Computed values

Calculations on electrons in Ag3AsO4 (R3c) with r2SCAN + spin-orbit coupling (remark: The undoped crystal's own electrons and holes change the coefficient by 10 μV/K or more up to 10¹⁹ per cm³ at 600 K and up to 10¹⁹ at 900 K, and the second set's often at heavier doping and lower temperature too. Those values hang on the gap, and on giving electrons and holes the same relaxation time. r2SCAN usually makes a gap too narrow. HSE06 gives these bands a gap of 1.40 eV) yield a thermoelectric power (TEP) at 300 K with doping of 1e+18 per cubic centimetre of -389 μV/K, a thermoelectric power (TEP) at 300 K with doping of 1e+19 per cubic centimetre of -199 μV/K and a thermoelectric power (TEP) at 300 K with doping of 1e+20 per cubic centimetre of -60 μV/K.